| Compound | Symmetry | Case | Functional | Result |
|---|---|---|---|---|
| Ni4CuSe8 | No. 216 | - | GGA-PBEsol | heat of formation -0.28 eV atom⁻¹ |
| LiLuS2 | R-3m | -4.5% biaxial strain in the (0001) plane | DFT-LDA | volume per atom 16.9 Å³ per atom |